Calculated properties

vapor-phase oxidative addition (OA) step RhCl₃ + CH₃CH₂I → Rh(C₂H₅)Cl₃I
functional: ωB97X-D3(BJ)
remark: a species has a lower, rearranged form
C-I distance (broken bond, in the product): 3.39 Å
C-I Mayer bond order (broken bond, in the product): 0.00
Rh-C distance (new bond in the product): 2.05 Å
Rh-C Mayer bond order (new bond in the product): 0.95
Rh-I distance (new bond in the product): 2.62 Å
Rh-I Mayer bond order (new bond in the product): 0.68